DFT results

formula	symmetry	functional	total magnetic moment per atom [Bohr magnetons per atom]
ThRuSn	Pnma, orthorhombic	r²SCAN	0.00
KNa2HS2	P63mc	r²SCAN	0.00
CsNaAc2O4	P-6m2	r²SCAN	0.00
CuBe2InTe4	I-42m, tetragonal	r²SCAN	0.00
Co2Ir7C	P-3m1	r²SCAN	0.00
Ti2GaN	P63/mmc	PBEsol	0.00
LiScCu2Sb2	R3m, rhombohedral	HSE06	0.00
InSb2S4Cl	P21/m	r2SCAN+rVV10	0.00
SbAsBr6	P31c, trigonal	r2SCAN+D3	0.00
CsNbN2	Fd-3m, cubic	r2SCAN+rVV10	0.00
Hg2Tl	P6222, hexagonal	r²SCAN	0.00
Ti4NiH5	I-4m2, tetragonal	r²SCAN	0.00
BaRh2Ga2	I4/mmm	r2SCAN+rVV10	0.00
BaSb4Te3	P4/mmm, tetragonal	PBEsol	0.00
LiSnI3	R-3, rhombohedral	optB86b-vdW	0.00
Tc6RuRh	Pmm2, orthorhombic	r²SCAN	0.00
BaNi2Ge	Pmmn	r²SCAN	0.08
Ba2PbTeO6	C2/m, monoclinic	HSE06	0.00
TaSeS3	P-1, triclinic	r2SCAN+rVV10	0.00
ThZrN2I2	Pmmn	r2SCAN+rVV10	0.00
tetragonal BaO2	-	PBEsol	0.00
CsBa2SnS4Cl	P21/c, monoclinic	r2SCAN+rVV10	0.00
Cu3Ga3Se4Br4	I222	r2SCAN+D4	0.00
HfCo2Si2	I4/mmm	r²SCAN	0.00
CaMgSiO4 olivine	-	r²SCAN	0.00
HgB4N4	P-6m2	optB86b-vdW	0.00
La2In2I	P63/mmc, hexagonal	r2SCAN+rVV10	0.00
In2TeSe4	I4/m	r2SCAN+rVV10	0.00
Hf4CN3	R-3m, rhombohedral	r²SCAN	0.00
MgAu2O4	P2/m, monoclinic	r²SCAN	0.00
K4SrHg4C24	P6/mmm, hexagonal	PBEsol	0.00
InAl2P3	Imm2, orthorhombic	r2SCAN+rVV10	0.00